Computed values

Crystal; System; Theory; Length of its F-Si bond to the surface (before the kick) [Å]; Bader charge of the kicked F (before the kick) [e]
hydrogen-terminated silicon (110) surface (one H per topmost atom) after replacing 2.4 hydrogen atoms per square nanometer with fluorine; recoil ejection of F from the surface, F recoil perpendicular to and away from the surface, outermost site, 1 F–Si surface bond, cell area 1.25 nm², 0 K; r2SCAN; 1.63; -0.86